Calculated properties

Cu (#225), Al-Al pair (Al on Cu's site), 108-site cell, d_pair = 4.39 Å, site-to-site distance 4.37 Å, 2 host neighbors in common by PBEsol on rescaled r²SCAN geometries (remark: the same calculation in r2SCAN missed its lab check on indium's pairs in Cu and Ag; may not be converged with the k-mesh) => binding energy (positive for attraction) -0.002 eV